| crystal | case | theory | average F-Mg bond length to the surface before the kick [Å] | q_Bader of the kicked F (before the kick) [e] | mean Bader charge on the bonded Mg neighbors before the kick [e] |
|---|---|---|---|---|---|
| initially bare MgO(100), then modified (O replaced by 2 F: 0.7 per nm²) | recoil ejection of F from the surface, kick along the outward normal to the F atom, which has 2 F-Mg bonds to the surface and is outermost, 1.41 nm² cell at 0 K | r²SCAN | 2.04 | -0.89 | 1.70 |